formula	symmetry	system	theory	remark	result
Mo$_{2}$ZnCaO$_{8}$	No. 82	-	HSE06	-	calculated band gap 3.85 eV
MnTiBaAs$_{2}$O	No. 47	-	HSE06	doubtful	lowest optical phonon at the zone centre (negative if imaginary) 67.22 cm⁻¹
AlTlZnSe$_{3}$Te	No. 1	-1% biaxial strain in the (001) plane	GW (G0W0 from r²SCAN)	-	calculated smallest direct gap 1.490 eV
ZnTiZr	No. 107	-	HSE06	-	volume 18.4 Å³/atom
GeClBr	No. 12	at 4 GPa	LDA	-	lowest optical phonon at the zone centre (negative if imaginary) 57.89 cm⁻¹
IrRu3	Imm2	-	r2SCAN	-	density of states within about 0.4 eV of the Fermi level 0.808 states/eV per atom; highest zone-centre vibration of the computed cell 249.9 cm⁻¹; energy of mixing from Ru and Ir in the P63/mmc structure -69.33 meV/atom
ScTlFr$_{2}$Cl$_{6}$	No. 225	-	PBEsol+SOC	-	hole mass (harmonic mean over directions) 0.659 m_e; shear modulus (Hill average) 7.51 GPa; Young's modulus (Hill average) 20.20 GPa; elastic constant C11 47.92 GPa; elastic constant C12 8.46 GPa
Ir$_{2}$EuBaGe$_{6}$	No. 38	-	MACE-MPA-0 (machine-learned potential)	without LO-TO splitting	highest zone-center phonon 232 cm-1